Computed values

The (Mg_Si + P_C) complex in 4H-SiC in P6₃mc, #186 (4H polytype, charge +1, spin 1, on the quasi-cubic site of C and the quasi-cubic site of Si, about Cs symmetry, nucleus: P with 3 Si at 2.14 to 2.16 Å and 1 Mg at 2.36 Å, part of the defect, 3.19 Å from the atom with the most spin) was studied in HSE06 (remark: the isotropic part lacks core polarization), where its smallest-magnitude principal value of the ³¹P hyperfine tensor equals 104 MHz, its ³¹P A-tensor principal component of second-largest magnitude equals 107 MHz and its largest-magnitude principal value of the ³¹P hyperfine tensor equals 183 MHz.